Simulation summary

Calculations on silicon-site nickel (NiSi) in zinc-blende SiGe (an ordered alloy, charge +1, spin 1/2, about C3v symmetry, nucleus: Si with 4 Ge at 2.39 to 2.41 Å, 3.94 Å from the atom with the most spin, mean of 3 alike) with r²SCAN on HSE06 geometries (remark: sensitive to the k-mesh) yield a net spin within the atom's Voronoi cell of 0.033 electrons.